Relaxed structures from a DFT study of SiCl3 adsorbed on Si-terminated NiSi2(111) precovered with 3.5 CH3 per nm²

They can include metastable forms and reference structures, such as a clean host or a free molecule. Learned potentials proposed many of the starting structures, and made any amorphous part.

A slab (C4Cl3H12Ni36Si73), relaxed in rev-vdW-DF2 with the first 54 atoms held:
128
Lattice="11.5344 0 0 -5.7672 9.9891 0 0 0 27.5" pbc="T T F"
Si 0 2.22 6
Si 3.845 2.22 6
Si 7.69 2.22 6
Si -1.922 5.55 6
Si 1.922 5.55 6
Si 5.767 5.55 6
Si -3.845 8.879 6
Si 0 8.879 6
Si 3.845 8.879 6
Ni 1.922 1.11 6.785
Ni 5.767 1.11 6.785
Ni 9.612 1.11 6.785
Ni 0 4.44 6.785
Ni 3.845 4.44 6.785
Ni 7.69 4.44 6.785
Ni -1.922 7.769 6.785
Ni 1.922 7.769 6.785
Ni 5.767 7.769 6.785
Si 0 0 7.57
Si 3.845 0 7.57
Si 7.69 0 7.57
Si -1.922 3.33 7.57
Si 1.922 3.33 7.57
Si 5.767 3.33 7.57
Si -3.845 6.659 7.57
Si 0 6.659 7.57
Si 3.845 6.659 7.57
Si 1.922 1.11 9.139
Si 5.767 1.11 9.139
Si 9.612 1.11 9.139
Si 0 4.44 9.139
Si 3.845 4.44 9.139
Si 7.69 4.44 9.139
Si -1.922 7.769 9.139
Si 1.922 7.769 9.139
Si 5.767 7.769 9.139
Ni 0 0 9.924
Ni 3.845 0 9.924
Ni 7.69 0 9.924
Ni -1.922 3.33 9.924
Ni 1.922 3.33 9.924
Ni 5.767 3.33 9.924
Ni -3.845 6.659 9.924
Ni 0 6.659 9.924
Ni 3.845 6.659 9.924
Si 0 2.22 10.709
Si 3.845 2.22 10.709
Si 7.69 2.22 10.709
Si -1.922 5.55 10.709
Si 1.922 5.55 10.709
Si 5.767 5.55 10.709
Si -3.845 8.879 10.709
Si 0 8.879 10.709
Si 3.845 8.879 10.709
Si -1.89 3.314 12.285
Si 1.956 3.313 12.287
Si 5.8 3.309 12.274
Si -3.815 6.641 12.287
Si 0.031 6.639 12.297
Si 3.873 6.639 12.29
Si -5.732 9.975 12.284
Si -1.887 9.969 12.282
Si 1.959 9.969 12.286
Ni 0.036 2.203 13.041
Ni 3.883 2.198 13.038
Ni 7.724 2.2 13.034
Ni 5.797 5.522 13.039
Ni -3.811 8.865 13.042
Ni 0.037 8.865 13.049
Ni 3.889 8.864 13.044
Ni -1.896 5.528 13.052
Ni 1.956 5.526 13.061
Si 1.961 1.091 13.828
Si 5.803 1.093 13.844
Si 9.65 1.097 13.835
Si 0.027 4.42 13.849
Si 3.883 4.412 13.848
Si 7.721 4.412 13.849
Si 1.962 7.749 13.825
Si 5.804 7.745 13.818
Si -1.882 7.755 13.831
Si 7.751 2.187 15.444
Si 0.065 2.19 15.476
Si 3.907 2.17 15.451
Si -1.873 5.518 15.496
Si 1.98 5.519 15.51
Si 5.813 5.507 15.456
Si 0.057 8.843 15.495
Si -3.787 8.857 15.485
Si 3.925 8.855 15.491
Ni 1.981 1.087 16.088
Ni 5.84 1.082 16.118
Ni 9.674 1.092 16.102
Ni 0.051 4.41 16.117
Ni 3.9 4.38 16.121
Ni 7.729 4.399 16.129
Ni -1.87 7.736 16.09
Ni 5.835 7.721 16.07
Ni 1.997 7.752 16.078
Si -1.871 3.303 16.938
Si 1.964 3.283 16.921
Si 5.816 3.288 16.909
Si -3.792 6.645 16.907
Si 3.908 6.621 16.936
Si -5.706 9.948 16.942
Si 1.995 9.955 16.904
Si 0.065 6.644 16.952
Si -1.864 9.959 16.956
C 3.935 0.049 18.849
C 3.958 6.537 18.829
C 0.136 6.74 18.842
C -5.686 9.852 18.834
H 4.928 6.122 19.145
H 0.43 7.756 19.144
H 3.826 1.098 19.166
H 3.158 5.874 19.192
H 0.876 6.025 19.229
H -4.973 9.079 19.158
H 4.846 9.593 19.207
H -0.872 9.655 19.224
H 0.374 0.832 19.261
Si 9.434 3.355 19.298
H -0.845 6.502 19.278
H 3.826 7.535 19.273
H -2.65 9.442 19.28
Cl 8.318 1.751 20.003
Cl 8.462 5.046 20.025
Cl -0.277 3.301 20.296

A slab (C4Cl3H12Ni36Si73), relaxed in rev-vdW-DF2 with the first 54 atoms held:
128
Lattice="11.5344 0 0 -5.7672 9.9891 0 0 0 27.5" pbc="T T F"
Si 0 2.22 6
Si 3.845 2.22 6
Si 7.69 2.22 6
Si -1.922 5.55 6
Si 1.922 5.55 6
Si 5.767 5.55 6
Si -3.845 8.879 6
Si 0 8.879 6
Si 3.845 8.879 6
Ni 1.922 1.11 6.785
Ni 5.767 1.11 6.785
Ni 9.612 1.11 6.785
Ni 0 4.44 6.785
Ni 3.845 4.44 6.785
Ni 7.69 4.44 6.785
Ni -1.922 7.769 6.785
Ni 1.922 7.769 6.785
Ni 5.767 7.769 6.785
Si 0 0 7.57
Si 3.845 0 7.57
Si 7.69 0 7.57
Si -1.922 3.33 7.57
Si 1.922 3.33 7.57
Si 5.767 3.33 7.57
Si -3.845 6.659 7.57
Si 0 6.659 7.57
Si 3.845 6.659 7.57
Si 1.922 1.11 9.139
Si 5.767 1.11 9.139
Si 9.612 1.11 9.139
Si 0 4.44 9.139
Si 3.845 4.44 9.139
Si 7.69 4.44 9.139
Si -1.922 7.769 9.139
Si 1.922 7.769 9.139
Si 5.767 7.769 9.139
Ni 0 0 9.924
Ni 3.845 0 9.924
Ni 7.69 0 9.924
Ni -1.922 3.33 9.924
Ni 1.922 3.33 9.924
Ni 5.767 3.33 9.924
Ni -3.845 6.659 9.924
Ni 0 6.659 9.924
Ni 3.845 6.659 9.924
Si 0 2.22 10.709
Si 3.845 2.22 10.709
Si 7.69 2.22 10.709
Si -1.922 5.55 10.709
Si 1.922 5.55 10.709
Si 5.767 5.55 10.709
Si -3.845 8.879 10.709
Si 0 8.879 10.709
Si 3.845 8.879 10.709
Si -1.89 3.31 12.297
Si 1.958 3.315 12.286
Si 5.806 3.305 12.284
Si -3.817 6.64 12.286
Si 0.025 6.637 12.284
Si 3.879 6.64 12.288
Si -5.733 9.979 12.285
Si -1.891 9.97 12.271
Si 1.958 9.965 12.286
Ni 3.884 2.195 13.037
Ni 1.953 5.536 13.047
Ni 5.8 5.521 13.048
Ni -3.809 8.865 13.036
Ni 0.029 8.857 13.034
Ni 3.889 8.86 13.046
Ni 0.043 2.207 13.053
Ni 7.723 2.187 13.052
Ni -1.896 5.534 13.051
Si 1.964 1.087 13.844
Si 5.799 1.083 13.843
Si 9.661 1.093 13.844
Si 0.027 4.428 13.844
Si 3.877 4.414 13.816
Si 7.725 4.404 13.844
Si 5.808 7.747 13.816
Si -1.887 7.754 13.842
Si 1.956 7.754 13.814
Si 3.919 2.188 15.447
Si 0.055 8.829 15.446
Si -3.797 8.857 15.448
Si 0.073 2.191 15.493
Si 7.748 2.169 15.494
Si -1.875 5.525 15.495
Si 1.968 5.529 15.49
Si 5.82 5.495 15.494
Si 3.927 8.848 15.493
Ni 2.002 1.086 16.118
Ni 5.826 1.051 16.117
Ni 9.688 1.078 16.113
Ni 0.047 4.417 16.111
Ni 3.881 4.401 16.069
Ni 7.746 4.388 16.113
Ni -1.881 7.749 16.117
Ni 5.842 7.717 16.068
Ni 1.991 7.755 16.066
Si -1.864 3.295 16.938
Si 1.979 3.314 16.91
Si 5.802 3.285 16.947
Si -3.802 6.618 16.915
Si 3.903 6.626 16.92
Si 0.063 6.65 16.947
Si -5.689 9.941 16.949
Si 1.993 9.946 16.91
Si -1.866 9.957 16.898
C 5.616 3.209 18.828
C 3.904 6.626 18.82
C 0.084 6.852 18.828
C -5.528 9.812 18.829
H 4.628 2.777 19.056
H 0.196 7.924 19.056
H -4.658 9.175 19.055
H 3.195 5.875 19.197
H 4.91 6.386 19.195
H 3.61 7.616 19.196
H 0.403 0.817 19.268
H 6.393 2.566 19.265
Si -1.865 3.292 19.31
H 5.688 4.21 19.276
H 0.918 6.295 19.278
H -0.86 6.494 19.262
H 5.105 9.369 19.276
Cl 8.812 1.585 20.129
Cl 0.046 3.395 20.123
Cl 8.627 4.889 20.137

A slab (C4Cl3H12Ni36Si73), relaxed in rev-vdW-DF2 with the first 54 atoms held:
128
Lattice="11.5344 0 0 -5.7672 9.9891 0 0 0 27.5" pbc="T T F"
Si 0 2.22 6
Si 3.845 2.22 6
Si 7.69 2.22 6
Si -1.922 5.55 6
Si 1.922 5.55 6
Si 5.767 5.55 6
Si -3.845 8.879 6
Si 0 8.879 6
Si 3.845 8.879 6
Ni 1.922 1.11 6.785
Ni 5.767 1.11 6.785
Ni 9.612 1.11 6.785
Ni 0 4.44 6.785
Ni 3.845 4.44 6.785
Ni 7.69 4.44 6.785
Ni -1.922 7.769 6.785
Ni 1.922 7.769 6.785
Ni 5.767 7.769 6.785
Si 0 0 7.57
Si 3.845 0 7.57
Si 7.69 0 7.57
Si -1.922 3.33 7.57
Si 1.922 3.33 7.57
Si 5.767 3.33 7.57
Si -3.845 6.659 7.57
Si 0 6.659 7.57
Si 3.845 6.659 7.57
Si 1.922 1.11 9.139
Si 5.767 1.11 9.139
Si 9.612 1.11 9.139
Si 0 4.44 9.139
Si 3.845 4.44 9.139
Si 7.69 4.44 9.139
Si -1.922 7.769 9.139
Si 1.922 7.769 9.139
Si 5.767 7.769 9.139
Ni 0 0 9.924
Ni 3.845 0 9.924
Ni 7.69 0 9.924
Ni -1.922 3.33 9.924
Ni 1.922 3.33 9.924
Ni 5.767 3.33 9.924
Ni -3.845 6.659 9.924
Ni 0 6.659 9.924
Ni 3.845 6.659 9.924
Si 0 2.22 10.709
Si 3.845 2.22 10.709
Si 7.69 2.22 10.709
Si -1.922 5.55 10.709
Si 1.922 5.55 10.709
Si 5.767 5.55 10.709
Si -3.845 8.879 10.709
Si 0 8.879 10.709
Si 3.845 8.879 10.709
Si -1.892 3.314 12.288
Si 1.951 3.313 12.284
Si 5.8 3.311 12.285
Si -3.81 6.637 12.297
Si 0.029 6.64 12.297
Si 3.875 6.633 12.287
Si -5.735 9.973 12.275
Si -1.89 9.975 12.283
Si 1.955 9.973 12.275
Ni 0.028 2.196 13.042
Ni 3.876 2.2 13.043
Ni 7.727 2.196 13.04
Ni -3.812 8.865 13.037
Ni 0.038 8.868 13.04
Ni 3.88 8.864 13.02
Ni -1.888 5.526 13.069
Ni 1.951 5.528 13.061
Ni 5.803 5.526 13.061
Si 1.958 1.095 13.84
Si 5.8 1.097 13.841
Si 9.647 1.086 13.842
Si -1.887 7.759 13.795
Si 1.963 7.752 13.813
Si 5.797 7.75 13.812
Si 0.034 4.408 13.856
Si 3.878 4.414 13.853
Si 7.724 4.407 13.853
Si 7.752 2.181 15.45
Si 3.9 8.844 15.423
Si 0.048 2.186 15.451
Si 3.9 2.173 15.456
Si -1.867 5.525 15.547
Si 1.977 5.516 15.505
Si 5.824 5.514 15.506
Si -3.785 8.854 15.48
Si 0.05 8.852 15.479
Ni -1.868 7.748 16.039
Ni 1.965 1.087 16.114
Ni 5.835 1.084 16.115
Ni 9.669 1.065 16.122
Ni 0.051 4.394 16.135
Ni 3.9 4.385 16.131
Ni 7.75 4.389 16.131
Ni 5.815 7.748 16.064
Ni 1.985 7.751 16.065
Si 1.968 3.287 16.919
Si 5.826 3.287 16.914
Si -3.797 6.648 16.928
Si 3.899 6.635 16.938
Si 0.061 6.652 16.93
Si -5.722 9.933 16.891
Si 1.984 9.936 16.889
Si -1.869 9.957 16.948
Si -1.867 3.276 16.962
C 3.888 0.053 18.84
C 3.885 6.639 18.831
C -3.887 6.732 18.819
C 0.133 6.762 18.823
H 3.892 1.113 19.141
H -4.236 7.729 19.125
H 0.545 7.741 19.111
H 0.779 5.969 19.225
H 6.944 5.975 19.195
H 2.986 6.127 19.202
H 4.767 6.11 19.218
H 3.892 7.677 19.202
H -2.783 9.564 19.247
Si 9.665 2.804 19.294
H -2.908 6.532 19.271
H -0.864 6.643 19.264
H -0.987 9.553 19.258
Cl -0.22 1.657 19.841
Cl 7.973 1.72 19.842
Cl -1.832 4.397 20.624
